Calculated properties

Task: estimate the DFT (LDA) result for beta-H2CoO2.
Answer: spin polarization near the Fermi level -99.94 % and largest local magnetic moment (spin contribution) 2.552 Bohr magnetons

Q: What does DFT-PBE give for triclinic LaMnCrIr2As12 (P-1) (remark: doubtful: the average over energy may be far from the value at the Fermi level itself, and can even change the other way)?
A: The spin polarization near the Fermi level is -61.76 %.

Task: estimate the DFT-PBE result for cubic elemental manganese (Im-3m) (remark: doubtful).
Answer: spin polarization near the Fermi level 52.03 %

Q: What does DFT-PBE give for rhombohedral Fe2Co4SbSi (R-3m)?
A: The spin polarization near the Fermi level is -25.44 % and the largest local magnetic moment (spin contribution) is 2.738 Bohr magnetons.

Task: estimate the revTPSS result for cubic manganese monotelluride (Fm-3m) (remark: not the ground state).
Answer: spin polarization near the Fermi level -3.61 % and largest local magnetic moment (spin contribution) 4.198 Bohr magnetons
Measurements on MnTe (NiAs type, P63/mmc) find an ordered moment of 5 μB (for Mn).

Q: What does PBE+D3(BJ) give for trigonal HfV4S5Se5 (P3m1) (pressure: 4 GPa) (remark: doubtful)?
A: The spin polarization near the Fermi level is 12.03 %.

Task: estimate the DFT-PBE result for rhombohedral BiRuO3 (R3m) (remark: doubtful).
Answer: spin polarization near the Fermi level -45.74 %

Q: What does DFT-PBE give for orthorhombic TiTaNbCo9 (Amm2) (-2% [100] uniaxial strain) (remark: doubtful)?
A: The spin polarization near the Fermi level is -46.94 %.